Calculations on PbInGaO4 (space group Imma) with SCAN (remark: doubtful: it includes the strain energy of another functional's geometry) yield an energy of mixing from PbIn2O4 and PbGa2O4 in the Fd-3m structure of -21.01 meV/atom.